Q: What does HSE06 (relaxed in HSE06) give for N on O's site in amorphous InGaZnO4 (at an O site originally bonded to In at 2.06 Å, Zn at 2.16 Å, In at 2.21 Å, In at 2.24 Å) (remark: a learned potential made the glass; not checked against measurements, and a related check on crystals missed; one site in one model; includes a lasting rearrangement of the glass)?
A: The acceptor level (0/-) below Ec is 1.11 eV, the transition level (+/-) above Ev is 1.27 eV and the acceptor level (0/-) above Ev is 1.52 eV.